We ran DFT-r2SCAN on the (100) MgCd₂Hg₂S₅ surface (I-4m2) (t_film = 4.1 Å) and found that its ionization potential is 6.04 eV.

When an atomically thin sheet of InSe₂ (C2/m) (N = 3 layers) is calculated with DFT (LDA), the ionization potential is 5.65 eV.

When the (100) Cs₂SnCl₃Br surface (I4mm) (t_film = 5.5 Å) is calculated with DFT-HSE06, the ionization potential is 5.36 eV.

We ran DFT-HSE06 on the (010) Mg₂CdHgSe₄ surface (Cm) (t_film = 8.6 Å) and found that its ionization potential is 6.48 eV.

We ran DFT-HSE06 on a sheet of MgSb2F8 and found that its ionization potential is 7.70 eV.

We ran DFT-r2SCAN on the (11-20) KZn₄P₃ surface (R-3m) (t_film = 10.0 Å) and found that its ionization potential is 4.33 eV.

We ran N12-SX on the (11-20) HgSbP surface (P3m1) (t_film = 7.7 Å) (remark: doubtful: this k-mesh is coarse for a metal) and found that its ionization potential is 4.47 eV.

We ran HSE06+D3 on a sheet of SnGeS2Se2 (Cm) (4 layers) (remark: doubtful) and found that its ionization potential is 5.71 eV.

We ran DFT-PBEsol on the (010) surface of Ba2TiS3Se (Immm) (9.8 Å film) and found that its ionization potential is 4.42 eV.

When a (001) slab of BaMgS₂ (approximately 9 Å thick, indexed in the ordered unit cell, with Sr on the outermost Ba sites) is calculated with DFT-HSE06, the ionization potential is 5.31 eV.

When the (010) Cs₂BaCd₂O₄ surface (C2/m) (t_film = 7.9 Å) is calculated with DFT-HSE06, the ionization potential is 4.19 eV.

When an atomically thin sheet of ZrSn₂S₆ (P-31m) (N = 3 layers) is calculated with HSE06+D3, the ionization potential is 7.46 eV.

We ran DFT (LDA) on the (100) surface of Ca2CdBi2 (Cmc21) (7.1 Å film) and found that its ionization potential is 4.21 eV.

We ran r²SCAN+D3(BJ) on the (11-20) K₂CuIrH₆ surface (P-3m1) (t_film = 8.4 Å) and found that its ionization potential is 3.40 eV.

When the (010) ScAgSe₂ surface (P2₁2₁2₁) (t_film = 9.8 Å) is calculated with optPBE-vdW, the ionization potential is 5.90 eV.

We ran DFT-PBEsol on the (11-20) LaAuO surface (R-3m) (t_film = 8.1 Å) and found that its ionization potential is 3.71 eV.